First-principles data

Q: What does RPBE give for Cl at the Σ11 (113)[1-10] STGB in bcc Mo (area per solute atom of 0.99 nm²) (remark: the same calculation in r2SCAN missed its lab check)?
A: The segregation energy from a substitutional site in bulk Mo (negative if bound) (most stable site) is -2.20 eV.

Q: What does r²SCAN-D4/SMD//B3LYP-D4 give for Si–Si bond cleavage by water in the Si cluster model Si(OH)3-SiH3 in the aqueous phase (associative route in pure H₂O, 4 explicit waters in addition to the reactants) (remark: this method missed its lab check)?
A: The Gibbs energy of the reactant complex relative to the separated reactants (25 °C) is 6.4 kJ/mol, the Gibbs energy of the intermediate relative to the separated reactants (adduct, 25 °C) is 51.4 kJ/mol, the Gibbs energy of the second transition state relative to the separated reactants (Si-Si breaks and 2 H transfers, 25 °C) is 84.2 kJ/mol and the Gibbs energy of the product complex relative to the separated reactants (25 °C) is -96.6 kJ/mol.

Q: What does HSE06 on r²SCAN+rVV10 geometries give for cerium-doped ZrO2, antipolar orthorhombic phase (Pbca), dopant concentration 12.5% of cation sites (zero external stress, random alloy modelled by one Zr28Ce4O64 SQS) (remark: not checked against measurements)?
A: The highest filled level relative to the polar Pca21 phase's (aligned at the anions) is -0.11 eV and the lowest empty level relative to the polar Pca21 phase's (aligned at the anions) is 0.00 eV.

Task: estimate the r²SCAN on r²SCAN+rVV10 geometries result for one He atom in FSG dielectric (SiOF) with [F] = 7 at.% (Si36F8O68) (most favorable site in one cell, center to nearest glass atom 3.12 Å before insertion, shortest contact after insertion 3.14 Å for He–O) (remark: not checked against measurements; the glass is a bond-switching model).
Answer: solution energy (from the free gas, negative if bound) -0.01 eV

Q: What does transition-state theory on PBE0-D3(BJ) give for the gas-phase reaction TaF5 + H2O → TaF4(OH) + HF (remark: not checked against measurements; the saddle lies below the separated products; the barrier from the reactants' complex may be much higher)?
A: The log10 of the rate per molecule in s⁻¹ under 100 Pa of the co-reactant (200 °C) is 2.3, the log10 of the rate per molecule in s⁻¹ under 100 Pa of the co-reactant (300 °C) is 2.4 and the log10 of the rate per molecule in s⁻¹ under 100 Pa of the co-reactant (400 °C) is 2.5.

Task: estimate the r²SCAN+rVV10 result for C2H4 adsorbed on fluorinated monoclinic HfO2(001), with 7.6 bridging F per nm² (coverage 0.95 per nm², intact) (remark: one of several forms of this termination; the surface is metastable, as it has a lower form).
Answer: shortest bond from adsorbate C to surface Hf 2.90 Å, largest change in C-C bond length on adsorption 0.009 Å and largest change in C-H bond length on adsorption 0.004 Å

Task: estimate the r²SCAN+rVV10//rev-vdW-DF2 result for the conversion of adsorbed CH2CHCHCH2 and adsorbed oxygen into adsorbed CH2CHCCH2 and adsorbed OH on Rh(211) (remark: the same calculation in rev-vdW-DF2 missed its lab check; the slab's lower magnetic state isn't used).
Answer: activation barrier from the separately adsorbed reactants 1.74 eV

Q: What does HSE06 on r²SCAN geometries give for a Zn atom (bonded to 5 O; 2.29 Å from the defect) at interstitial H (charge -1; as a hydroxyl; nearest metals Zn at 2.3 Å, Zn at 2.3 Å, Zn at 2.5 Å, In at 2.6 Å and Ga at 2.7 Å) in amorphous multicomponent oxide with In, Ga and Zn cations in a mole ratio of 5:1:6 (remark: such values missed their lab check; a learned potential made the glass; it may ionize in a larger cell; metals trap two of the electrons, and in HSE06 such forms are almost never as stable as charge +1; includes a lasting rearrangement of the glass)?
A: The quadrupole coupling C_Q of ⁶⁷Zn is -11.2 MHz.

Q: What does PBEsol on r²SCAN+rVV10 geometries give for a vacancy of O at the 180° domain wall on (010) in polar orthorhombic (Pca21) ZrO2 (with the tetragonal pattern reversed and the polar layers in register, which is locally Pbca, charge +2, defect at (0.25, 0.25, 0.25) of the non-polar parent's cell, 4-fold O site, one defect per 54 Å² of wall) (remark: not checked against measurements; uncorrected for its images' field, which can attract the wall)?
A: The binding energy to the wall (positive if they attract) is -0.001 eV and the size of its energy difference between the two domains is 0.001 eV.

Task: estimate the harmonic transition-state theory on r²SCAN+rVV10//rev-vdW-DF2 result for the reaction CH3N(C)CH2* + O* → CH3N(C)CH* + OH* on Ru(0001) (remark: the same calculation in rev-vdW-DF2 missed its lab check on barriers).
Answer: log10 of the forward rate constant in s⁻¹ (200 °C, per site at unit coverages) -3.6, log10 of the forward rate constant in s⁻¹ (300 °C, per site at unit coverages) -0.7, log10 of the forward rate constant in s⁻¹ (400 °C, per site at unit coverages) 1.4 and log10 of the backward rate constant in s⁻¹ (300 °C, per site at unit coverages) 4.3

Task: estimate the scalar-relativistic PBE0 result for a single gas-phase pair of neutral Cr and Kr atoms (lowest electronic state found, head-on collision, vs. center-of-mass energy) (remark: not checked against measurements).
Answer: distance of closest approach (at 1 eV) 2.277 Å, distance of closest approach (at 3 eV) 1.972 Å, distance of closest approach (at 10 eV) 1.642 Å, distance of closest approach (at 30 eV) 1.349 Å, distance of closest approach (at 100 eV) 1.051 Å and distance of closest approach (at 300 eV) 0.806 Å

Q: What does DFT (r2SCAN) give for interstitial O in a non-crystalline In-Ga-Zn mixed oxide (In:Ga:Zn = 4:1:1 by moles of metal) (site geometry at q = 0: peroxide, O(1)–In 2.21, 2.24 Å, O(2)–In 2.16, 2.19, 2.36 Å) (remark: a learned potential made the glass; not checked against measurements, and a related check on crystals missed; a single hole may be bound too weakly; one site in one model; includes a lasting rearrangement of the glass)?
A: The transition level below conduction band (0/-1) is 0.40 eV, the transition level below conduction band (-1/-2) is 0.72 eV, the transition level above valence band (0/-1) is 0.75 eV and the transition level above valence band (-1/-2) is 0.43 eV.

Task: estimate the r²SCAN+rVV10 result for the reaction Ru(C6H6)(chd) → Ru(chd)* + C6H6* (Ru(C6H6)(chd) = (benzene)(1,3-cyclohexadiene)ruthenium) at a full inhibitor layer of aniline (bound by aniline → C6H6N* + ½ H2; 4.5 per nm²) on pristine TiN(100) (1.78 nm² supercell) (remark: not checked against measurements; a structure isn't fully relaxed; from a constrained structure, not a true saddle).
Answer: transition-state energy (relative to the separated reactants) 6.03 eV, activation barrier (from the adsorbed state) 6.61 eV and shift of the transition-state energy by the inhibitor (inhibited less uninhibited surface, each at its best site) 6.99 eV

Task: estimate the transition-state theory on rev-vdW-DF2//r²SCAN+rVV10 (no better than guessing on published processes) result for the initial uptake of MoCl5 after the inhibitor (dimethylamino)trimethylsilane (100 Pa; a layer with a one-molecule gap in each cell wherever it stays) on bare Mo(110) vs. amorphous Si3N4, NH2 and NH densities 4.3 and 4.3 nm⁻² (partial pressure of the precursor: 10 Pa) (remark: this method missed its lab check on sticking probabilities; first steps on ideal surfaces, not a film's selectivity; one patch of a glass that a learned potential made; the limits are for a further step that takes 1 s or no time; the slab has a lower form; this approach missed its lab check on selectivity; uptake on Mo(110) may be too high; uptake on Si3N4 may be too high).
Answer: lower limit of log10 of the uptake rate on Mo(110) over that on Si3N4 (550 °C) 0.4 and upper limit of log10 of the uptake rate on Mo(110) over that on Si3N4 (550 °C) 1.4

Q: What does rev-vdW-DF2//r²SCAN+rVV10 give for the reaction BuSH → SBu* + H* (by S-H scission, on the surface's metal atoms; BuSH = butanethiol) on Cu(100), with half a layer of Cl in fourfold hollows (c(2×2)) (1.01 nm² supercell) (remark: r2SCAN+rVV10 missed its lab check on barriers; other bonds change too)?
A: The activation barrier (from the adsorbed state) is 1.55 eV and the transition-state energy (relative to the separated reactants) is 1.16 eV.

Task: estimate the r²SCAN+rVV10 result for the etch step (*O)3Si(OH) + HF(g) → (*O)2SiF(OH) + *OH (HF breaking the Si-O back bond, with a neighbouring group of the surface as the proton's relay) on amorphous SiO2 with a free OH density of 1.4 nm⁻² (at the Si atom initially coordinated to four O atoms at 1.62, 1.63, 1.65 and 1.66 Å, breaking the 1.63 Å bond, 1.45 nm² supercell) (remark: one patch of a glass that a learned potential made; one site of one small amorphous model; other bonds change too; the surface is metastable, as it has a lower form; charges from the smooth valence density).
Answer: total Bader charge of the atoms that came from the gas (with the products adsorbed) -0.18 e

Q: What does optB88-vdW//rev-vdW-DF2 give for an adlayer of NH2 on the Al-terminated (110) surface of Al3Ta (surface cell area 1.4 nm²) (remark: not checked against measurements; the surface itself rearranges; at best metastable in rev-vdW-DF2; may be far too high, as forms that rebuild the surface were set aside)?
A: The mean formation energy per adsorbate (15.8 per nm², against NH3(g) and H2(g)) is -0.37 eV.

Q: What does transition-state theory on r²SCAN+rVV10 give for the reaction Ru(tmm)(CO)3 → Ru(tmm)(CO)2* + CO (Ru(tmm)(CO)3 = tricarbonyl(trimethylenemethane)ruthenium) on amorphous InGaZnO4 with 6.9 OH per nm² (1.16 nm² cell, gas at 10 Pa) (remark: this method missed its lab check on sticking probabilities; one patch of a glass that a learned potential made; the slab has a lower form; with estimated vibrations)?
A: The Arrhenius activation energy of the reaction from the adsorbed state (250 °C) is 1.47 eV, the log10 of the prefactor of the reaction from the adsorbed state in s⁻¹ (250 °C) is 12.7, the log10 of the rate constant of the reaction from the adsorbed state in s⁻¹ (250 °C) is -1.5, the log10 of the reverse rate constant in s⁻¹ (250 °C) is 8.5 and the log10 of the reaction probability per collision (250 °C) is -11.8.

Q: What does ωB97M-V//ωB97X-D3(BJ) give for gaseous C6H6 (name: benzene)?
A: The C 2p share of the orbital emptied by vertical ionization is 98 % and the root-mean-square radius of the orbital emptied by vertical ionization is 1.8 Å.

Task: estimate the hybrid DFT (HSE06) result for orthorhombic Cu5Cs2Se4 (Cmcm, No. 63) (r²SCAN meta-GGA geometry, axes labelled b, c, a from longest to shortest).
Answer: ballistic conductance per area (across the (111) plane) 0.232 ×10¹⁵ S/m²

Task: estimate the one-shot HSE06 on r²SCAN+rVV10 orbitals and geometries result for a (001)-cut slab of θ-Al2O3 (C2/m) with 6 cationic layers and vacuum on both sides (indexed on a 11.8 × 2.9 × 5.6 Å cell, 2×1 cell, with 1 × (O added as a peroxide) on each face per 34 Å² cell) (remark: this method missed its lab check; the k-mesh can miss a band edge).
Answer: ionisation energy (from the bulk band edge, mean of both faces) 8.44 eV

Task: estimate the r²SCAN-D4//ωB97X-D3(BJ) result for the ionizing collision of an electron with a free SiFClBrI molecule producing SiFClBr + I⁺ + 2e (remark: not checked against measurements).
Answer: thermochemical threshold energy at 0 K 13.42 eV

Task: estimate the r²SCAN ΔSCF on r²SCAN+rVV10 geometries result for a C atom (in C3H6O2; bonded to 2 H and 2 C) of reacted EtCOOH (inserted into a surface Si-Si bond) on H-terminated Si(100)-(2×1) (one H per dimer atom) (adsorbed at an areal density of 0.85/nm²) (remark: not checked against measurements; other products may be lower).
Answer: core-level C 1s binding-energy shift (relative to C bonded to 2 H and 2 C in gaseous EtCOOH) -1.72 eV, initial-state part of the C 1s shift (relative to C bonded to 2 H and 2 C in gaseous EtCOOH) 0.04 eV and final-state (screening) part of the C 1s shift (relative to C bonded to 2 H and 2 C in gaseous EtCOOH) -1.76 eV

Task: estimate the ωB97M-V/SMD//B3LYP-D4 result for the intermediate in the aqueous oxidation of the Si-Si bond of SiF3-Si(SiH3)3 (a cluster model of silicon) by HO2⁻ (3 further explicit waters, etchant at 1 mol/L, multistep oxidation; at this point: adduct).
Answer: Si-Si Wiberg bond order (bond to the leaving group) 0.81, intrinsic atomic orbital charge on the central Si 1.70 e, intrinsic atomic orbital charge on the leaving Si -0.28 e and Si-O Wiberg bond order (new bond) 0.55